{"compound": "monoclinic Al7BN8", "space_group": "Cm", "system": "nickel at an interstitial site, ordered structure, atoms exchanged with the bulk elements", "method": "r2SCAN with HSE06 band edges", "remark": "a lower state may be missing; not checked against measurements", "defect formation energy at mid-gap [eV]": 2.26, "ground-state defect charge for E_F − E_V = E_g/2 [e]": 0.00}
{"compound": "ZrSiO4", "space_group": "I41/amd", "system": "Ge on Zr's site, with the pure elements as reservoirs", "method": "HSE06", "remark": "a hybrid suits this metal reservoir poorly; not checked against measurements", "defect formation energy at mid-gap [eV]": 8.93, "ground-state defect charge for E_F − E_V = E_g/2 [e]": 0.00, "charge-state +2 formation energy (E_F at the VB maximum) [eV]": 7.55, "charge-state 0 formation energy (E_F at the VB maximum) [eV]": 8.93, "charge-state -2 formation energy (E_F at the VB maximum) [eV]": 16.45}
{"compound": "cubic ordered AlSb0.125As0.875", "space_group": "F-43m", "system": "sulfur on the antimony site, ordered structure, atoms exchanged with the bulk elements", "method": "r2SCAN with HSE06 band edges", "remark": "not checked against measurements", "defect formation energy at mid-gap [eV]": -1.73, "ground-state defect charge for E_F − E_V = E_g/2 [e]": 1}
{"compound": "cubic perovskite strontium titanate", "system": "silver at an interstitial site, chemical potentials referenced to the elemental phases", "method": "r2SCAN with HSE06 band edges", "remark": "a lower state may be missing; not checked against measurements", "defect formation energy at mid-gap [eV]": 4.81, "ground-state defect charge for E_F − E_V = E_g/2 [e]": 2}
{"compound": "ordered Hf0.5Zr0.5O2", "space_group": "P21", "system": "strontium on the hafnium site, ordered structure, atoms exchanged with the bulk elements", "method": "r2SCAN with HSE06 band edges", "remark": "not checked against measurements", "defect formation energy at mid-gap [eV]": 4.23, "ground-state defect charge for E_F − E_V = E_g/2 [e]": -2}
{"compound": "cubic ordered In0.25Al0.75P", "space_group": "P-43m", "system": "bismuth on the aluminum site, ordered structure, atoms exchanged with the bulk elements", "method": "r2SCAN with HSE06 band edges", "remark": "not checked against measurements", "defect formation energy at mid-gap [eV]": 3.12, "ground-state defect charge for E_F − E_V = E_g/2 [e]": 0.00}
{"compound": "InAlP2", "space_group": "P-4m2", "system": "Re on In's site, with the pure elements as reservoirs", "method": "rev-vdW-DF2 with HSE06 band edges", "remark": "not checked against measurements", "defect formation energy at mid-gap [eV]": 2.45, "ground-state defect charge for E_F − E_V = E_g/2 [e]": 0.00}
{"compound": "tetragonal lead titanate", "space_group": "P4mm", "system": "gallium on the lead site, chemical potentials referenced to the elemental phases", "method": "HSE06", "remark": "not checked against measurements", "defect formation energy at mid-gap [eV]": -0.15}
{"compound": "normal spinel magnesium aluminate", "system": "cadmium on the aluminum site, chemical potentials referenced to the elemental phases", "method": "rev-vdW-DF2 with HSE06 band edges", "remark": "not converged with the cell's size; not checked against measurements", "defect formation energy at mid-gap [eV]": 6.48, "ground-state defect charge for E_F − E_V = E_g/2 [e]": -1}
{"compound": "tetragonal BaTiO3", "space_group": "P4mm", "system": "interstitial Ar, with the pure elements as reservoirs", "method": "HSE06", "remark": "the perfect host is probably unstable at 0 K; a lower state may be missing; the guest may have taken a host atom's site; not checked against measurements", "defect formation energy at mid-gap [eV]": 6.61, "ground-state defect charge for E_F − E_V = E_g/2 [e]": 2, "charge-state +2 formation energy (E_F at the VB maximum) [eV]": 3.26, "charge-state 0 formation energy (E_F at the VB maximum) [eV]": 7.79}
{"compound": "cubic ordered Ga0.25Al0.75P", "space_group": "P-43m", "system": "hafnium on the gallium site, ordered structure, atoms exchanged with the bulk elements", "method": "rev-vdW-DF2 with HSE06 band edges", "remark": "not checked against measurements", "defect formation energy at mid-gap [eV]": 0.46, "ground-state defect charge for E_F − E_V = E_g/2 [e]": 1}
{"compound": "LiNbO3-type lithium tantalate", "system": "rhodium on the lithium site, chemical potentials referenced to the elemental phases", "method": "rev-vdW-DF2 with HSE06 band edges", "remark": "not checked against measurements", "defect formation energy at mid-gap [eV]": 3.45, "ground-state defect charge for E_F − E_V = E_g/2 [e]": 2}